{"compound": "Sc6SiSe5", "space_group": "C2/m", "system": "V_Se^{0}", "method": "r2SCAN", "change of the net moment by a vacancy [μB]": 0.00}
{"compound": "Zr2Mn3Os", "space_group": "P63/mmc", "method": "r2SCAN", "bulk modulus [GPa]": 129}
{"compound": "CuCrO4", "space_group": "Cmcm", "system": "(010) slab", "method": "r2SCAN", "ionization potential [eV]": 7.99}
{"compound": "As2Te2S", "space_group": "R-3m", "system": "Ru_As", "method": "the study of a defect in HSE06 (with r2SCAN+rVV10's lattice and size correction)", "defect's donor level by HSE06, below the conduction-band bottom [eV]": 0.80, "defect's acceptor level by HSE06, above the valence-band top [eV]": 0.20}
{"compound": "C5H7ON3S·3H2O", "space_group": "P-1", "method": "HSE06", "calculated least direct gap [eV]": 4.40}
{"compound": "AgPtAsS2", "space_group": "Cmc21", "system": "(130) surface", "method": "r2SCAN+rVV10", "surface energy [J/m²]": 0.86}
{"compound": "Ni8As", "space_group": "I4/mmm", "method": "r2SCAN", "net moment [μB per atom]": 0.45}
{"compound": "MgNi2Bi4", "space_group": "Cmcm", "system": "(001) slab, no spin", "method": "r2SCAN+rVV10", "work function [eV]": 3.99}
{"compound": "LuZr5Ge4", "space_group": "P4/m", "method": "r2SCAN", "shear modulus [GPa]": 80, "Young's modulus [GPa]": 197}
{"compound": "ThRu2Si2", "space_group": "I4/mmm", "method": "r2SCAN", "density [g/cm³]": 9.44, "cohesive energy [eV/atom]": 6.57, "states at Fermi level [per eV per atom]": 0.45}
{"compound": "YNi3P2", "space_group": "Pmmn", "system": "(312) slab, slab: large", "method": "r2SCAN", "adsorption energy of N by r2SCAN [eV]": -0.99, "adsorption energy of O by r2SCAN [eV]": -2.21, "adsorption energy of N less that of O by r2SCAN [eV]": 1.222}
{"compound": "In31NbS32", "space_group": "Cm", "method": "r2SCAN", "remark": "the magnetic order is undecided", "largest atomic moment [μB]": 1.11, "magnetisation [T]": 0.01, "lead of parallel spins over the best other order [meV per magnetic atom]": 0.0}
{"compound": "Sr3Fe2O4Cl2", "space_group": "I4/mmm", "method": "r2SCAN", "bulk modulus [GPa]": 74}
{"compound": "YIr2In7", "space_group": "I4/mmm", "system": "(001) surface", "method": "r2SCAN+rVV10", "surface energy [J/m²]": 1.11}
{"compound": "NaTlTe", "space_group": "P4/nmm", "method": "r2SCAN+rVV10", "density [g/cm³]": 6.19, "energy above competing phases [meV/atom]": 36, "cohesive energy [eV/atom]": 2.68}
{"compound": "Ba3LaS4", "space_group": "P2/c", "method": "r2SCAN+rVV10", "energy of formation [eV per atom]": -2.42}